First-principles data

Compound; Space group; System; Method; Work function φ [eV]; experiment
(1 0 0)-oriented aluminum antimonide surface; Cmcm, #63; t_film = 5.5 Å; PBE+D4+SOC; 4.66; AlSb (zincblende, F-43m): work function = 4.86 eV
(1 0 0)-oriented Hf3NbN4 surface; C2/m, #12; t_film = 15.5 Å; PBE; 4.07; -